Calculated properties

Calculations on Ca2Rh3Sb (#166) with GGA-PBEsol yield a volume of 18.6 Å³/atom. With rev-vdW-DF2, we obtain for Ca2AgSn (#225) a volume of 26.1 Å³/atom. With r²SCAN, we obtain for TiTaGe (I4/mmm) a volume of 17.0 Å³/atom. Calculations on MgZn3STe3 (#25) with r²SCAN yield a volume of 27.3 Å³/atom.